Computed values

## rhombohedral BY in R-3m
r2SCAN+rVV10 results
volume: 17.1 Å³ per atom

## monoclinic MgO8P2Sn in C2/m
DFT-r2SCAN results
bulk modulus: 89 GPa

## As2Te2Se in P21, temperature: 300
Boltzmann equation in r2SCAN+rVV10 results
mean lattice thermal conductivity at 300 K by the Boltzmann equation in r2SCAN: 0.64 W/(m K)
lattice thermal conductivity in its worst direction at 300 K by the Boltzmann equation in r2SCAN: 0.42 W/(m K)
ratio of the best direction's lattice thermal conductivity to the worst's at 300 K by the Boltzmann equation in r2SCAN: 2.08
mean width of the phonons, as a share of their frequency, at 300 K by the Boltzmann equation in r2SCAN: 2.00 %
share of the lattice thermal conductivity that is tunnelling between modes at 300 K by the Boltzmann equation in r2SCAN: 15.16 %

## GdBiTi2O7 in P21, temperature: 300
Boltzmann equation in PET-OMat, on a structure that the potential relaxed and DFT didn't results
remark: without scattering by spins
lattice thermal conductivity along b at 300 K by the Boltzmann equation in a learned potential: 1.07 W/(m K)
lattice thermal conductivity along c at 300 K by the Boltzmann equation in a learned potential: 0.92 W/(m K)